DFT results

Calculations on Li4RuH6 (space group Im-3m) with r2SCAN+rVV10 yield a magnetic moment of 0.00 μB/atom.